## Mo2Te2SeS, two-dimensional structure
DFT-PBEsol results
enthalpy of mixing from the two-dimensional end members Mo2SeS3 and Mo2Te3Se of the same structure type: 3.005 meV/atom

## Mo4TeSe2S5, two-dimensional structure
DFT-HSE06 results
enthalpy of mixing from the two-dimensional end members Mo2SeS3 and Mo2Te3Se of the same structure type: -0.110 meV/atom